Computed values

crystal & space group & system & method & remark & result & observed \\
\hline
orthorhombic MnBaSb & Pnma, #62 & - & DFT (PBE) & - & lattice constant a 8.387 angstrom; b 4.961 angstrom; lattice constant c 8.246 angstrom & - \\
tetragonal HfZrO$_4$ (hafnium zirconate) & P$\bar{4}$m2, #115 & - & DFT (PBE) & - & lattice constant a 3.608 angstrom; lattice constant c 5.266 angstrom; theoretical density 8.084 g/cc; nearest-neighbor distance averaged over all atoms 2.071 angstrom & - \\
monoclinic Ti$_2$ZrHf$_3$N$_6$ & Pm, #6 & - & DFT (PBE) & - & lattice constant a 5.472 angstrom; b 3.157 angstrom; lattice constant c 7.732 angstrom; theoretical density 10.03 g/cc; nearest-neighbor distance averaged over all atoms 2.199 angstrom; angle β between the conventional lattice vectors a and c 90.15 deg & - \\
orthorhombic GaInAsSb & Pmm2, #25 & biaxially strained by -1.2% in the (100) plane & DFT (PBEsol) & - & lattice constant a 4.323 angstrom; b 4.275 angstrom; lattice constant c 6.050 angstrom; theoretical density 5.661 g/cc; nearest-neighbor distance averaged over all atoms 2.570 angstrom; shortest In–X distance (X in the first shell) 2.626 angstrom & - \\
Bi4SSe5 & - & sheet & DFT (PBEsol) & - & lattice constant a 4.087 angstrom; b 7.077 angstrom; nearest-neighbor distance averaged over all atoms 2.869 angstrom; thickness d from the bottommost to the topmost atom 6.967 angstrom & - \\
InBP2 & R3m & +1.5% biaxial strain in the (10-10) plane & DFT (PBE) & - & lattice constant a 3.671 angstrom; lattice constant c 38.30 angstrom; theoretical density 4.129 g/cc; nearest-neighbor distance averaged over all atoms 2.180 angstrom; shortest In–X distance (X in the first shell) 2.461 angstrom; longest In–neighbour distance in the first coordination sphere 2.593 angstrom & - \\
rhombohedral HgCaF$_2$I$_2$ & R$\bar{3}$m, #166 & - & DFT (PBE) & - & lattice constant a 5.992 angstrom; lattice constant c 21.32 angstrom; theoretical density 4.002 g/cc; nearest-neighbor distance averaged over all atoms 2.352 angstrom & - \\
monoclinic W$_2$ZnCdO$_8$ & P2, #3 & uniaxial strain ε = +0.8% along [001] & DFT (PBE) & - & lattice constant a 4.896 angstrom; b 5.948 angstrom; lattice constant c 5.091 angstrom; theoretical density 7.545 g/cc; nearest-neighbor distance averaged over all atoms 1.908 angstrom; shortest W–X distance (X in the first shell) 1.802 angstrom & - \\
orthorhombic Rh$_3$Ru$_2$V$_3$ & Pbam, #55 & - & DFT (PBE) & - & lattice constant a 5.351 angstrom; b 10.46 angstrom; lattice constant c 3.947 angstrom & - \\
Ge3Si3N8 & P31c & - & r2SCAN meta-GGA & - & lattice constant a 7.957 angstrom; lattice constant c 5.785 angstrom; theoretical density 4.336 g/cc; nearest-neighbor distance averaged over all atoms 1.760 angstrom & - \\
GaInSSe & - & 2D form & DFT (PBE) & - & lattice constant a 3.846 angstrom; nearest-neighbor distance averaged over all atoms 2.530 angstrom; thickness d from the bottommost to the topmost atom 5.046 angstrom; shortest Ga–X distance (X in the first shell) 2.438 angstrom; longest Ga–neighbour distance in the first coordination sphere 2.644 angstrom & - \\
orthorhombic W$_2$Si$_3$Ge & Amm2, #38 & biaxially strained by +1.6% in the (001) plane & r2SCAN meta-GGA & - & lattice constant a 4.658 angstrom; b 4.658 angstrom; lattice constant c 7.854 angstrom; theoretical density 10.22 g/cc; nearest-neighbor distance averaged over all atoms 2.592 angstrom; shortest Si–X distance (X in the first shell) 2.558 angstrom & - \\
Ge3Si2C7 & Cm & +2.4% biaxial strain in the (100) plane & DFT (PBE) & - & lattice constant a 18.43 angstrom; b 2.933 angstrom; lattice constant c 5.196 angstrom; theoretical density 4.241 g/cc; nearest-neighbor distance averaged over all atoms 1.736 angstrom; shortest Ge–X distance (X in the first shell) 1.914 angstrom & - \\
tetragonal Sn$_3$ZnO$_4$ & P4mm, #99 & under 1.5 GPa & r²SCAN+rVV10 & - & lattice constant a 3.801 angstrom; lattice constant c 8.987 angstrom; theoretical density 6.210 g/cc; nearest-neighbor distance averaged over all atoms 2.121 angstrom; shortest Sn–X distance (X in the first shell) 2.190 angstrom; longest Sn–neighbour distance in the first coordination sphere 2.236 angstrom & - \\
HfZrTiN3 & P3m1 & +1% uniaxial strain along [0001] & DFT (PBE) & - & lattice constant a 3.159 angstrom; lattice constant c 7.788 angstrom; theoretical density 8.871 g/cc; nearest-neighbor distance averaged over all atoms 2.215 angstrom; shortest N–X distance (X in the first shell) 2.163 angstrom; longest N–neighbour distance in the first coordination sphere 2.313 angstrom & - \\
hexagonal SiO$_2$ (silicon(IV) oxide) & P6$_2$22, #180 & uniaxial strain ε = -1% along [0001] & r2SCAN meta-GGA & - & lattice constant a 5.083 angstrom; lattice constant c 5.489 angstrom; theoretical density 2.437 g/cc; nearest-neighbor distance averaged over all atoms 1.608 angstrom; shortest O–X distance (X in the first shell) 1.608 angstrom; longest O–neighbour distance in the first coordination sphere 1.608 angstrom & unstrained SiO2 (β-quartz, P6222): a = 5.02, c = 5.48 Å (single crystal, high-temperature phase, stable above 573 C), density = 2533 kg/m³ (high-temperature phase) \\
monoclinic ZnMnPI & Cm, #8 & biaxially strained by +1.5% in the (010) plane & DFT (PBE) & - & lattice constant a 7.158 angstrom; b 4.171 angstrom; lattice constant c 7.617 angstrom; theoretical density 4.271 g/cc; nearest-neighbor distance averaged over all atoms 2.437 angstrom; shortest P–X distance (X in the first shell) 2.259 angstrom & - \\
monoclinic BaPCl & Cc, #9 & - & r2SCAN meta-GGA & - & lattice constant a 9.452 angstrom; b 4.836 angstrom; lattice constant c 9.279 angstrom; theoretical density 3.617 g/cc; nearest-neighbor distance averaged over all atoms 2.563 angstrom; angle β between the conventional lattice vectors a and c 118.1 deg & - \\
trigonal GeTaCSn & P3m1, #156 & - & DFT (PBEsol) & - & lattice constant a 3.274 angstrom; lattice constant c 15.89 angstrom; theoretical density 8.649 g/cc; nearest-neighbor distance averaged over all atoms 2.317 angstrom; shortest C–X distance (X in the first shell) 2.025 angstrom; longest C–neighbour distance in the first coordination sphere 2.245 angstrom & - \\
trigonal AlBP$_2$ & P$\bar{3}$m1, #164 & - & PBE+D3(BJ) & doubtful: the cell's symmetry or starting geometry may have kept it from a lower structure & lattice constant a 3.251 angstrom; lattice constant c 13.12 angstrom; theoretical density 2.757 g/cc; nearest-neighbor distance averaged over all atoms 2.090 angstrom; shortest B–X distance (X in the first shell) 1.913 angstrom; longest B–neighbour distance in the first coordination sphere 1.913 angstrom & - \\
CdI$_2$ (cadmium diiodide) & - & 2D form & DFT (PBE) & - & lattice constant a 4.326 angstrom; nearest-neighbor distance averaged over all atoms 3.032 angstrom; thickness d from the bottommost to the topmost atom 3.437 angstrom & - \\
orthorhombic SnTiPb$_2$O$_6$ & Pmm2, #25 & biaxially strained by +1.5% in the (010) plane & DFT (PBE) & - & lattice constant a 4.095 angstrom; b 7.919 angstrom; lattice constant c 4.342 angstrom; theoretical density 7.986 g/cc; nearest-neighbor distance averaged over all atoms 2.065 angstrom; shortest O–X distance (X in the first shell) 1.751 angstrom & - \\
monoclinic PbSnSeTe & P2$_1$/m, #11 & biaxially strained by +1.2% in the (100) plane & DFT (PBEsol) & - & lattice constant a 8.670 angstrom; b 4.425 angstrom; lattice constant c 12.57 angstrom; theoretical density 7.334 g/cc; nearest-neighbor distance averaged over all atoms 3.040 angstrom; shortest Te–X distance (X in the first shell) 3.130 angstrom & - \\
TiAl3-type Pd$_3$Ta & - & - & DFT (PBEsol) & - & lattice constant a 3.875 angstrom; lattice constant c 7.952 angstrom; theoretical density 13.91 g/cc; nearest-neighbor distance averaged over all atoms 2.740 angstrom & a = 3.88, c = 7.978 Å (D022) \\